DFT results

Formula  System  Theory  Remark  Result
*AlHF → *AlH + *F over Mo(110)  -  optB88-vdW//rev-vdW-DF2  the same calculation in rev-vdW-DF2 missed its lab check  energy barrier for the surface reaction from the adsorbed initial state 1.04 eV
the reaction RuO(chd)* → RuO* + chd* on Ru(0001)  chd: 1,3-cyclohexadiene  RPBE//rev-vdW-DF2  the barrier may be far too high, as the path may not begin at the reactant's lowest pose; only an estimate, as no saddle converged  energy barrier for the surface reaction from the adsorbed initial state 1.53 eV
SiFI3(a) → SiI3(a) + F(a) on NiSi(111)-Ni/Si  -  r2SCAN+rVV10//rev-vdW-DF2  the same calculation in rev-vdW-DF2 missed its lab check; the path may rise further; only an estimate, as no saddle converged; further bonds break past the saddle  energy barrier for the surface reaction from the adsorbed initial state 0.35 eV; E_TS − E(gas-phase reactant) -0.42 eV
*CH2CH → *C2H2 + *H over Rh(211)  -  RPBE//rev-vdW-DF2  -  energy barrier for the surface reaction from the adsorbed initial state 0.71 eV
*CH3N → *CH2N + *H over Ir(111)  -  r2SCAN+rVV10//rev-vdW-DF2  the same calculation in rev-vdW-DF2 missed its lab check  energy barrier for the surface reaction from the adsorbed initial state 0.92 eV